DFT results

According to r2SCAN+rVV10, Co3Ni3W2(10-10) surface [R32, No. 155] (9.7 Å thin film) (remark: doubtful: it includes the strain energy of another functional's geometry) has an E_surf of 3.3 J/m2.
At the SevenNet-l3i5 (machine-learned potential) level, a (101)-oriented surface of YB4 (yttrium tetraboride) [P4/mbm, No. 127] (3.5 Å thin film) shows an E_surf of 2.1 J/m2.
According to MS-B86bl, AgO2Rb(100) surface [C2/c, No. 15] (16.3 Å thin film) (remark: doubtful: it includes the strain energy of another functional's geometry) has an E_surf of 0.4 J/m2.
According to HSE06, AgAlY(11-20) surface [P-6m2, No. 187] (9.1 Å thin film) (remark: doubtful: it includes the strain energy of another functional's geometry) has an E_surf of 1.4 J/m2.